First-principles data

UCo4Sn (F-43m) was studied in optB88-vdW, where its volume equals 14 Å³/atom.
Within GGA-PBEsol, BaSrNb2O6 (Fm-3m) is found to have a heat of formation of -3.0 eV atom⁻¹.
Within HSE, Pt5Ni2 (I4/mmm) (under uniaxial strain of +0.5% in the [110] direction) (remark: doubtful: the cells may be in different spin or electronic states, so their differences needn't come from the stated change) is found to have a volume of 14 Å³/atom.
Within r²SCAN, ScHf2VC4 (P2/m) is found to have a density of states within about 0.2 eV of the Fermi energy of 0.172 states/eV per atom.
Within optB88-vdW, tantalum ditelluride (TaTe2) (Pa-3) is found to have a density of states within about 0.4 eV of the Fermi energy of 1.278 states/eV per atom and an energy relative to the 1T phase of 365.4 meV/atom.
Within GGA-PBEsol, NbCo2B4 (Immm) is found to have a θD from the mean sound velocity of 866.2 K.
Mg2ZrAu2Ga2 (R-3m) was studied in PET-MAD-S 1.6 (machine-learned potential), where its volume equals 19 Å³/atom.
ferric sulfide (Fe2S3) (P2_1/m) was studied in PET-OMat-S (machine-learned potential), where its heat of formation equals -0.4 eV atom⁻¹.
Within r²SCAN, AgIn2LaBi2 (P-3m1) (constrained to the AgLi2LaBi2 lattice) is found to have a computed energy gap of 0.0 eV.
Ti2TaMoS8 (Pmm2) was studied in PBEsol+DMFT, where its largest paramagnetic-state d-shell local moment at long times equals 0.149 μ_B, its max. d-shell μ_inst equals 1.753 μ_B and its mass enhancement m*/m equals 1.068.
Within GGA-PBEsol, MgIn2SiN4 (I-42m) is found to have a computed energy gap of 1.3 eV.
Within PBEsol+SOC, Sr2CoPd3Al4 (P-4m2) is found to have a computed energy gap of 0.0 eV.
Within GGA-PBEsol, MgB6 (Pm-3m) is found to have a mass density of 2.153 g/cc, a mean NN distance of 1.840 Å, an a-axis length of 4.097 Å and an average nearest-neighbor distance at the 24-coordinate Mg site of 3.012 Å.
V3CdN2 (P6_3/mmc) was studied in GGA-PBEsol, where its density of states within about 0.4 eV of the Fermi energy equals 0.651 states/eV per atom.
Pt3Nb2S8 (P-3m1) was studied in r2SCAN+rVV10, where its volume equals 25 Å³/atom.
Within r2SCAN+D3(BJ), K2AgAuSe2 (C2/m) is found to have a volume of 28 Å³/atom.
NaLaCu2I6 (R-3) was studied in vdW-DF-C09 (remark: doubtful: it relaxed to a cell whose proportions differ from the given one's by over 8%), where its conduction-band effective mass equals 0.92 mₑ.
CrAl (Fd-3m) ((110) biaxial strain, ε = +1.5%) was studied in rMS-RPBEl, where its volume equals 14 Å³/atom.
Within GGA-PBEsol, MgCo2AsP (Cm) (remark: doubtful: it relaxed to a cell whose proportions differ from the given one's by over 8%) is found to have a density of states within about 0.4 eV of the Fermi energy of 0.547 states/eV per atom and a relative energy vs. I4mm ordering of -7.209 meV/atom.
Within r²SCAN, Rb2InAsBr6 (R-3) is found to have a computed energy gap of 0.3 eV.
Within MACE-MPA-0 (machine-learned potential), BaSrScNbO6 (R3) is found to have a volume of 14 Å³/atom.
Within HSE, HgPbS (P3m1) is found to have a computed energy gap of 0.6 eV.
In3N2Sb (P31m) was studied in GGA-PBEsol, where its density of states within about 0.4 eV of the Fermi energy equals 0.224 states/eV per atom.
orthorhombic antimony sulfide ((100) biaxial strain, ε = +1.5%) was studied in r2SCAN+D3(BJ), where its longest center-to-vertex distance in the S coordination polyhedron equals 2.690 Å and its strain perpendicular to the (100) plane equals -1.182 %.
Mg2Pt4AlGa3 (C2) was studied in BEEF-vdW (remark: doubtful: it includes the strain energy of another functional's geometry), where its heat of formation equals -0.7 eV atom⁻¹.
V3C (Pnma) was studied in PET-OMAD-S (machine-learned potential) (remark: doubtful: it relaxed to a cell whose proportions differ from the given one's by over 8%), where its θD from the mean sound velocity equals 611.3 K.
BaMoSbO6 (P312) was studied in PBEsol+DMFT, where its largest paramagnetic-state d-shell local moment at long times equals 0.668 μ_B and its max. d-shell μ_inst equals 1.621 μ_B.
Within GGA-PBEsol, SnCdZn5O7 (R3m) is found to have a heat of formation of -1.3 eV atom⁻¹.
Within rMS-RPBEl, zinc metastannate (ZnSnO3) (R32) is found to have a harmonic average of the effective mass of holes over crystal directions of 1.681 mₑ.
10H-ZnS (P63mc) was studied in r²SCAN, where its conduction-band effective mass equals 0.20 mₑ. When ZnS (phase not stated) is measured, the electron mass is 0.28 m_e (300 K).
PbGe2Si3N8 (Pm) was studied in MACE-MPA-0 (machine-learned potential), where its shear modulus (VRH average) equals 52.19 GPa, its Hill-averaged Young's modulus equals 138.7 GPa, its Poisson's ratio (Hill) equals 0.329, its vL (polycrystal) equals 6.254 km s⁻¹, its polycrystalline shear wave velocity equals 3.157 km s⁻¹ and its θD from the mean sound velocity equals 454.9 K.
Within M06-SX, Mg2Mn4Se4TeS (Cm) is found to have a net spin moment of 1.7 μB per atom.